Computed values

We ran HSE06 on InSiGe2C3N (space group Pm) and found that its mean In-site bond distance (CN = 4) is 2.146 Å.

When Ba5Mg (space group C2/m, #12) is calculated with HISS, the density of electronic states g(E) within roughly 0.2 eV on either side of the Fermi level is 1.363 states/eV per atom, the VRH shear modulus G is 6.40 GPa, the Young's modulus E in the Hill approximation is 15.48 GPa, the Poisson's ratio from the Hill-averaged bulk and shear moduli is 0.210, the longitudinal sound speed in the polycrystalline material is 2.302 km/s and the aggregate shear-wave velocity VS is 1.395 km/s.

We ran rVV10 on Sb2Se2Te (space group R-3m, #166) (-1% [0001] uniaxial strain) and found that its elastic strain energy is 0.333 meV per atom and its uniaxial stress (+ tensile, − compressive) is -0.364 GPa.

When gallium orthotantalate (space group P1, #1) is calculated with r2SCAN, the volume per atom is 11 Å³/atom.

When Cu2CdTiTe4 (space group I-42m) is calculated with PET-OMat-S (machine-learned potential), the elastic constant C44 is 15.05 GPa, the Poisson's ratio from the Hill-averaged bulk and shear moduli is 0.381, the longitudinal sound speed in the polycrystalline material is 3.363 km/s, the aggregate shear-wave velocity VS is 1.474 km/s and the Debye characteristic temperature from elastic data is 160.3 K.

We ran TM on CoCuAl2 (space group I4/mmm, #139) (-1% [110] uniaxial strain) and found that its density of electronic states g(E) within roughly 0.2 eV on either side of the Fermi level is 0.483 states/eV per atom.

When LuZrSi2 (space group Amm2, #38) (at the lattice parameters of YLuSi2) is calculated with PBEsol, the bulk modulus B is 78 GPa.

When HfTi2Si3 (space group P-1, #2) is calculated with HSE12s+SOC, the density of electronic states g(E) within roughly 0.4 eV on either side of the Fermi level is 0.313 states/eV per atom.

When AgFeSnSe4 (space group Imma, #74) is calculated with r2SCAN, the volume per atom is 23 Å³/atom.

We ran r2SCAN+rVV10 on PbZnSSe (space group R3m) (at 0.5 GPa) and found that its volume change is -1.208 %.

When PbSe2 (space group Pbcn) is calculated with rSCAN, the volume per atom is 31 Å³/atom.

We ran SCAN on Ta2W3Nb2 (space group R-3m) and found that its density of electronic states g(E) within roughly 0.2 eV on either side of the Fermi level is 0.794 states/eV per atom.

When NbW3S7Te (space group P3m1, #156) is calculated with r2SCAN+D3(BJ), the heat of formation is -0.9 eV atom⁻¹.

When LaTaN2O (space group Fmmm, #69) is calculated with HSE06 (remark: doubtful), the CBM effective mass is 0.37 m_e.

We ran PBEsol on In4BiS3 (space group I4/mmm, #139) and found that its frequency of the lowest Γ-point optical mode (negative values denote imaginary frequencies) is -32.41 cm^-1.

When CdH2F4 (space group Fddd, #70) is calculated with GLLB-SC (remark: doubtful), the hole conductivity effective mass (directional harmonic mean) is 3.649 m_e.